Simulation summary

Task: estimate the PET-OMat-S+D3(BJ) (machine-learned potential) result for Ag₂GeSTe₂ (Cmc2₁) (P = 3 GPa).
Answer: atomic volume 25 Å3/atom

Task: estimate the PBEsol result for GeSiW (Cmmm).
Answer: atomic volume 14 Å3/atom

Task: estimate the LDA result for NbRuNiAl (I-4m2) (at 6 GPa).
Answer: atomic volume 13 Å3/atom

Q: What does HSE12+SOC give for ordered Y₃Al₀.₅Ga₀.₅C (Fm3̄m)?
A: The atomic volume is 23 Å3/atom.

Q: What does PBEsol give for AgGaTe₄ (P2/m) (P = 1 GPa)?
A: The atomic volume is 25 Å3/atom.

Task: estimate the vdW-DF2 result for C₃FLa₂LiO₉ (P6̄m2).
Answer: atomic volume 13 Å3/atom

Q: What does SG4 give for AuPt (Pmmn)?
A: The atomic volume is 16 Å3/atom.

Q: What does PBEsol give for As₄Ca₃Cd₂Cu₂ (P3̄m1) ((112̄0)-plane biaxial strain: -1.5%)?
A: The atomic volume is 21 Å3/atom.